DFT results

According to r2SCAN meta-GGA, tetragonal MgHfYAg in P4mm has a formation energy of 0.0 eV per atom.
At the PET-OMat-S (machine-learned potential) level, ZrNb2Ti3Ge2Si in Amm2 (+2.4% biaxial strain in the (010) plane, other dimensions held) shows an energy relative to the unstrained cell of 18.98 meV/atom and a mean in-plane stress, positive in tension of 7.067 GPa.
According to DFT (PBEsol), rhombohedral SnSi₇C₈ in R3m ((0001) in-plane biaxial strain of +1%) has an electron effective mass of 0.54 electron masses.
At the HSE06 hybrid DFT level, orthorhombic Pt₃Se in Cmcm shows a density of states within about 0.2 eV of the Fermi level of 0.408 states/eV per atom.
According to HSE06 hybrid DFT, tetragonal Ru₃Mo₃Ni₂ in P4mm (lattice parameters set to W₃Mo₃Ni₂ values) has a density of states within about 0.2 eV of the Fermi level of 0.456 states/eV per atom, a shear modulus (Hill average) of 110.5 GPa, a Young's modulus (Hill average) of 278.9 GPa, an elastic constant C11 of 305.4 GPa, an elastic constant C12 of 143.4 GPa and an elastic constant C13 of 138.5 GPa.
At the DD-r2SCANH level, trigonal Mg₄HfSiO₈ in P3m1 shows a theoretical band gap of 7.7 eV.
According to TPSS, tetragonal TiMoRu₂ in P4/mmm ((100) in-plane biaxial strain of +1.6%) has a mean Fermi velocity of 4.285 10⁵ m/s.
At the PBEsol+DMFT level, trigonal HfTiSe₂Te₂ in P3m1 (external pressure of 1.5 GPa) shows a largest lasting moment of a d shell in the paramagnet of 0.069 μB, a largest instantaneous moment of a d shell of 1.503 μB and a mass enhancement of the quasiparticles of 1.112.